formula	symmetry	theory	remark	E_form [eV/atom]
bismuth tantalate	Pnc2	PBEsol	-	-2.24
Ir3Co2Ti3	P-62m	r²SCAN	-	-0.54
Al2GaAs3	Immm	r²SCAN	-	-0.19
Ga2YSi2	C2/m	HSE06	doubtful: it includes the strain energy of another functional's geometry	-0.22
Zr2Ti2SiGe	Imma	r²SCAN	-	-0.82
Sc3RbK2Se6	Cm	WC	doubtful: it includes the strain energy of another functional's geometry	-1.74
CuRh2Mg3	Cmmm	PBEsol	-	-0.34
Cd4ZnS2Se3	Imm2	AM05	doubtful: it includes the strain energy of another functional's geometry	-0.59
TiZr2HfN4	P-6m2	PET-MAD-S 1.6 (machine-learned potential)	-	-1.91
Ga3ZnGe4	Imm2	vdW-DF2	doubtful: it includes the strain energy of another functional's geometry	0.44
TiRb2Br4Cl2	I4/mmm	MS1	-	-1.76
Hf2N2AtBr	C2/c	rVV10	-	-1.62